DFT results

We ran r2SCAN+rVV10 on Na4Li2CaPdSc2O8 (P-1) and found that its net moment is 0.00 μB/atom.
We ran r²SCAN on Fe6 H1 Si6 (P3) and found that its net moment is 0.39 μB/atom.